Simulation summary

TASK run on AgHfGe₂ (100) in P4/nmm, no. 129, 3.8 Å film finished: vacuum work function = 4.3 eV
r²SCAN+rVV10 run on Co₅Ta (100) in Cmmm, no. 65, 3.6 Å film finished: vacuum work function = 4.4 eV
r2SCAN run on GaPd₂La (101̄0) in P6₃/mmc, no. 194, 7.6 Å film finished: vacuum work function = 3.3 eV
PBEsol run on InCo₂Hf₂, thin (100)-oriented layer, about 7 Å thick (on the ordered crystal's own axes) finished: vacuum work function = 3.8 eV